Simulation summary

thermal ALD of HfSi on Si-terminated HfSi(210) (axes b < c < a) from HfCp2Cl2, then SiH2I2, doses: 10 Pa for 2 s then 100 Pa for 10 s, with 5 s purges / a mean-field microkinetic model on r²SCAN+rVV10//rev-vdW-DF2 (worse than guessing on published processes) (remark: this model missed its lab check; the model has no sink for the precursor's carbon, so any that stays limits growth; no growth of HfSi, with solid SiC favoured; that may be false, as this functional puts deposition too far uphill) / net number of Hf atoms deposited per unit area per cycle at 400 °C: 0.00 atoms/nm² / net number of Si atoms deposited per unit area per cycle at 400 °C: 0.00 atoms/nm²